GdRbSe₂ in R3̄m was studied in r2SCAN, where its formation energy equals -2.0 eV atom⁻¹.
Within r2SCAN+U, Li6Mn3O2F8 in P-4m2 is found to have a V/N of 10 Å^3/atom.